{"compound": "cubic K2SiF6", "space_group": "Fm-3m", "system": "element: Si, hole: whole", "method": "r²SCAN", "distance of the first peak above the first inflection [eV]": 2.90}